{"compound": "perovskite-phase SrZrO3 with La occupying 1 of the Sr sites and N occupying 1 of the O sites in 8 formula units", "system": "lowest arrangement found, stress-free, space group Pm, pseudocubic axes a ≤ b ≤ c", "method": "LDA", "remark": "the same calculation in PBEsol on the r2SCAN+rVV10 structure missed its lab check", "optical permittivity along a": 4.86, "optical permittivity along b": 4.85, "optical permittivity along c": 4.97}
{"compound": "BaZrO3 (perovskite, 8 f.u.) with Ta-for-Zr substitution (×2) and Ba vacancy (×1)", "system": "lowest arrangement found, stress-free, space group R-3m, pseudocubic axes a ≤ b ≤ c", "method": "PBEsol", "remark": "the same calculation in PBEsol on the r2SCAN+rVV10 structure missed its lab check", "optical permittivity along a": 4.97, "optical permittivity along b": 4.97, "optical permittivity along c": 4.97}
{"compound": "16-formula-unit anatase TiO2 supercell with 1 C substituted for Ti", "system": "stress-free, space group P1, the ideal anatase cell's axes a ≤ b", "method": "PBEsol", "remark": "the same calculation in PBEsol on the r2SCAN+rVV10 structure missed its lab check", "optical permittivity along a": 6.49, "optical permittivity along b": 6.17, "optical permittivity along c": 5.88}
{"compound": "rutile TiO2 codoped with 1 P_Ti and 1 N_O per 16 f.u.", "system": "lowest arrangement found, stress-free, space group Cm, the ideal rutile cell's axes a ≤ b", "method": "PBEsol on r2SCAN+rVV10 geometries", "remark": "this method missed its lab check; the rutile cell is partly reconstructed; the rutile cell can't hold a distortion that may lower it", "optical permittivity along a": 6.59, "optical permittivity along b": 6.54, "optical permittivity along c": 7.85}
{"compound": "ZnO:Be (rock salt, 1 Be_Zn in 16 f.u.)", "system": "stress-free, space group R3m, pseudocubic axes a ≤ b ≤ c", "method": "LDA", "remark": "the same calculation in PBEsol on the r2SCAN+rVV10 structure missed its lab check", "optical permittivity along a": 5.07, "optical permittivity along b": 5.07, "optical permittivity along c": 5.07}
{"compound": "Al/Ta-substituted SrZrO3 in the perovskite structure (1 Zr-site Al and 1 Zr-site Ta per 8 f.u.)", "system": "lowest arrangement found, stress-free, space group P-1, pseudocubic axes a ≤ b ≤ c", "method": "PBEsol on r2SCAN+rVV10 geometries", "remark": "this method missed its lab check", "optical permittivity along a": 4.63, "optical permittivity along b": 4.63, "optical permittivity along c": 4.65}
{"compound": "perovskite SrZrO3 supercell of 8 formula units with 1 Zr replaced by Al and 1 H added interstitially", "system": "lowest arrangement found, stress-free, space group P1, pseudocubic axes a ≤ b ≤ c", "method": "PBEsol", "remark": "the same calculation in PBEsol on the r2SCAN+rVV10 structure missed its lab check", "optical permittivity along a": 4.60, "optical permittivity along b": 4.43, "optical permittivity along c": 4.59}
{"compound": "NaTaO3 perovskite", "system": "(111) film at 0% biaxial strain, space group Pnma, pseudocubic axes a ≤ b ≤ c", "method": "PBEsol", "remark": "the same calculation in PBEsol on the r2SCAN+rVV10 structure missed its lab check; functionals give different space groups", "optical permittivity along a": 5.28, "optical permittivity along b": 5.28, "optical permittivity along c": 5.27}